Computed values

HfZr2N (Cmc2_1) was studied in r2SCAN+rVV10, where its work of adhesion Wad on GaN(10−10) (r2SCAN+rVV10) equals 4.08 J m-2, its interface energy γ_int on GaN(10−10) from r²SCAN+rVV10 equals 0.02 J m-2 and its adhesion-to-cohesion ratio for contact with GaN(10−10) at the r²SCAN-rVV10 level equals 1.01.
Within r2SCAN+rVV10, CrSi2 (chromium disilicide) (I4/mmm) is found to have a work of adhesion Wad on GaN(10−10) (r2SCAN+rVV10) of 2.78 J m-2.